First-principles data

Task: estimate the HSE06 hybrid DFT result for a near-interfacial O_i defect in the SiO₂-on-4H-SiC(1-100) structure (0.1 Å into amorphous SiO₂ from interface 2, bonded to 1 C + 2 Si at charge +2 and to 2 Si at charge -2) (remark: one site in one model; its rebonding leaves an atom further out short of a bond; its depth differs with its charge; this method missed its lab check).
Answer: defect effective U parameter centered on charge state 0 2.43 eV and defect effective U parameter centered on charge state -1 -1.25 eV

Q: What does LAK on r2SCAN geometries give for an O atom (bonded to 2 In, 1 Ga and 1 Zn; 3.08 Å from the defect) at an O vacancy holding two H (charge +2; as one H on metal and a hydroxyl; the missing O was bonded to 2 Ga and 1 Zn; nearest metals Ga at 1.7 Å, Zn at 2.1 Å, Ga at 2.9 Å, Ga at 3.1 Å and Zn at 3.3 Å) in In-Ga-Zn oxide (amorphous, 1:2:1 metal atomic ratio) (remark: such values missed their lab check; a learned potential made the glass; includes a lasting rearrangement of the glass)?
A: The ¹⁷O quadrupolar coupling constant C_Q is -1.66 MHz.

Task: estimate the HSE06 hybrid DFT result for the point defect Ru_Si in 4H-silicon carbide in #186 (4H polytype, charge +1, spin 1/2, on the hexagonal site of Si, about C1 symmetry, nucleus: Si with 4 C at 1.87 to 1.90 Å, 3.11 Å from the atom with the most spin) (remark: sensitive to the k-mesh).
Answer: net spin within the atom's Voronoi cell 0.010 electrons, integrated s spin density inside the atomic PAW sphere 0.002 electrons, p-orbital spin population in the atom's PAW sphere 0.006 electrons and N_d↑ − N_d↓ in the atom's PAW sphere 0.001 electrons

Q: What does ωB97X-D3(BJ) give for the product-side complex in the gas-phase protolytic ligand exchange InF₃ + HBr → InBrF₂ + HF (singlet state)?
A: The r(In–F) of the scissile bond is 2.31 Å, the Mayer bond index of the In-F bond that the reaction cleaves is 0.28, the r(H–Br) of the scissile bond is 4.05 Å, the Mayer bond index of the H-Br bond that the reaction cleaves is 0.00, the distance between the In and Br atoms that become bonded in the reaction is 2.39 Å and the MBO of the In–Br bond that forms in the reaction is 1.11.

Task: estimate the HSE06 on r2SCAN geometries result for an O atom (bonded to 3 In and 1 Zn; 3.95 Å from the defect) at interstitial H (charge -1; as a hydroxyl; nearest metals Zn at 2.3 Å, In at 2.5 Å, Ga at 2.8 Å, In at 3.0 Å and Zn at 3.2 Å) in In-Ga-Zn oxide (amorphous, 5:1:6 metal atomic ratio) (remark: such values missed their lab check; a learned potential made the glass; it may ionize in a larger cell; metals trap two of the electrons, and in HSE06 such forms are almost never as stable as charge +1; includes a lasting rearrangement of the glass).
Answer: ¹⁷O quadrupolar coupling constant C_Q -1.80 MHz

Q: What does LAK on r2SCAN geometries give for an O atom (bonded to 2 In and 1 Ga; 3.02 Å from the defect) at an O vacancy (charge +2; the missing O was bonded to 2 In and 1 Ga; nearest metals In at 2.1 Å, Ga at 2.2 Å, In at 2.5 Å, In at 2.9 Å and In at 3.1 Å) in amorphous In-Ga mixed oxide with a molar In-to-Ga ratio of 1:2 (remark: such values missed their lab check; a learned potential made the glass; includes a lasting rearrangement of the glass)?
A: The ¹⁷O quadrupolar coupling constant C_Q is 5.81 MHz.

Q: What does RPBE on r2SCAN geometries give for Pd impurity in Ru₂Al₃ in #139 (chemical potentials bounded by the elemental phases or spontaneous vacancy formation, competing compounds not considered) (remark: the same calculation in r2SCAN missed its lab check; this route is in doubt)?
A: The Q (V_Ru mechanism, equilibrium, Ru-rich, from the most stable site) is 5.24 eV, the equilibrium E_a for Al-vacancy-assisted diffusion from the ground-state site, Ru-rich is 3.26 eV, the equilibrium E_a for Ru-vacancy-assisted diffusion from the ground-state site, Al-rich is 3.56 eV and the Q (V_Al mechanism, equilibrium, Al-rich, from the most stable site) is 7.19 eV.

Q: What does HSE06-D3(BJ)//r2SCAN+rVV10 give for the reaction N-H* + N-B(NH2)2* → (N)2B(NH2)* + NH3 (condensation; following N-H* + BCl3 → N-BCl2* + HCl and then N-BCl2* + NH3 → N-BCl(NH2)* + HCl and then N-BCl(NH2)* + NH3 → N-B(NH2)2* + HCl; the grafted B is bonded to one NH of the surface) on β-Si₃N₄(0001) functionalized with 6.0 NH₂ and 6.0 NH per square nanometer (lateral cell size 1.50 nm²) (remark: not checked against measurements; a higher saddle may lie on the way; the saddle covers only part of the step)?
A: The barrier height ΔE‡ is 1.61 eV and the ΔE‡_rev (adsorbed products → TS) is 0.47 eV.